Compound & Symmetry & Case & Method & Remark & Result \\
\hline
In2SbAs & I-42d & - & r2SCAN+rVV10 & - & free path beyond which half of the heat is carried at 300 K by the Boltzmann equation in r2SCAN 411.0 nm; share of the heat-carrying phonons' scattering that is by four-phonon collisions at 300 K by the Boltzmann equation in r2SCAN 18.8 % \\
TiNbC₂ & R-3m, no. 166 & - & r²SCAN & - & phonon-limited resistivity at 300 K along the best direction 18.11 μΩ cm \\
Ho3Cu6Sn5 & Immm & - & r²SCAN & - & formation energy -0.42 eV/atom \\
MgCd₇O₈ & P3m1, no. 156 & temperature: 300 & Boltzmann equation in PET-MAD, on a structure that the potential relaxed and DFT didn't & - & share of the heat-carrying phonons' scattering that is by four-phonon collisions at 300 K by the Boltzmann equation in a learned potential 15.0 %; free path beyond which half of the heat is carried at 300 K by the Boltzmann equation in a learned potential 21.1 nm; lattice thermal conductivity along a at 300 K by the Boltzmann equation in a learned potential 4.47 W/(m K); lattice thermal conductivity along b at 300 K by the Boltzmann equation in a learned potential 4.47 W/(m K); lattice thermal conductivity along c at 300 K by the Boltzmann equation in a learned potential 7.62 W/(m K) \\
CrFeSi₂ & P2₁, no. 4 & - & r²SCAN & - & shear modulus 134 GPa; Young's modulus 323 GPa \\
Hf2Ga & I4/mcm & (321) surface & r²SCAN & - & surface energy 2.13 J/m2 \\
MgFeTi₄O₁₀ & Amm2, no. 38 & (302) face & r²SCAN & may be polar & surface energy 0.89 J/m2 \\
CaZnSi₃O₈ & P-1, no. 2 & - & r²SCAN & - & density 3.13 g/cm³; energy above competing phases 4 meV/atom; cohesive energy 6.01 eV/atom \\
WTe3O12 & P-1 & temperature: 300, grain: 20, mass of: O, mass: 64.0 & Boltzmann equation in the hybrid HSE06, with O's mass set to 64 & - & mean lattice thermal conductivity at 300 K by the Boltzmann equation in HSE06, with one element's mass changed 14.16 W/(m K); lattice thermal conductivity in its best direction at 300 K by the Boltzmann equation in HSE06, with one element's mass changed 16.74 W/(m K); lattice thermal conductivity in its worst direction at 300 K by the Boltzmann equation in HSE06, with one element's mass changed 12.25 W/(m K); ratio of the best direction's lattice thermal conductivity to the worst's at 300 K by the Boltzmann equation in HSE06, with one element's mass changed 1.37; mean lattice thermal conductivity with one isotope of each element at 300 K by the Boltzmann equation in HSE06, with one element's mass changed 14.25 W/(m K); mean width of the phonons, as a share of their frequency, at 300 K by the Boltzmann equation in HSE06, with one element's mass changed 0.95 % \\
AgMg₂GaS₄ & I-42m, no. 121 & - & r²SCAN & - & volume 22.1 Å³/atom \\
magnesium hexafluorosilicate & R-3, no. 148 & - & r²SCAN & - & formation energy -3.61 eV/atom \\
RaSb₂O₆ & Cmcm, no. 63 & - & HSE & - & calculated least direct gap 3.15 eV; calculated band gap with spin-orbit coupling 3.16 eV \\
scheelite SrWO4 & I41/a & - & HSE & - & complexity factor of the holes in HSE06 1.0; hole mass in HSE06, in the lightest direction 2.80 mₑ; hole mass in HSE06, in the heaviest direction 10.12 mₑ; least vertical distance from the holes' band to the next, near its edge, in HSE06 0.03 eV; assured complexity factor of the holes in HSE06 1.0; assured density-of-states mass of the holes in HSE06 3.12 mₑ \\
NbCrSi & P-62m, no. 189 & - & r²SCAN & - & largest atomic moment 2.36 μB; magnetisation 0.58 T; size of the spin polarisation at Fermi level 28 %; lead of parallel spins over the best other order 44 meV per magnetic atom \\
K2NiF4-type Sr₂CrO₄ & - & - & r2SCAN, for the best-conducting or the mean polarisation & - & energy of the lowest plasmon for the best-conducting or the mean polarisation 0.83 eV \\
AgMg₂AlTe₄ & I-4, no. 82 & (102) face & r2SCAN+rVV10 & - & surface energy 0.46 J/m2 \\